1. Au2TaI2F5 (P-1): r2SCAN+rVV10 ρ 6.81 g/cc, E_hull (compound itself excluded from the hull) 74 meV/atom, E_coh 4.36 eV atom⁻¹, electronic density of states at the Fermi level N(EF) 0.11 per eV per atom
2. natalyite (NaVSi2O6): r2SCAN meta-GGA ρ 3.52 g/cc, E_hull (compound itself excluded from the hull) -36 meV/atom, E_coh 6.04 eV atom⁻¹